Simulation summary

Compound & Space group & Case & Functional & Remark & Result \\
\hline
Ga$_2$Ca & P6$_3$/mmc & - & PET-MAD-S 1.6 (machine-learned potential) & - & atomic volume 21 Å³/atom \\
In$_3$Li & Pm$\bar{3}$m & - & LDA & without LO-TO splitting & highest-frequency Γ mode without LO–TO splitting 241 1/cm \\
Hg2AsBr & R3m & same cell size and shape as Hg2AsCl & PBEsol & - & mean NN distance 2.622 Å; mean distance between the bromine site and the 4 closest atoms 2.932 Å \\
TaScSr$_2$O$_6$ & C2/c & (001) in-plane biaxial strain of +0.5% & MACE-MPA-0 (machine-learned potential) & - & strain energy 0.531 meV/atom; mean in-plane stress (negative in compression) 1.258 GPa \\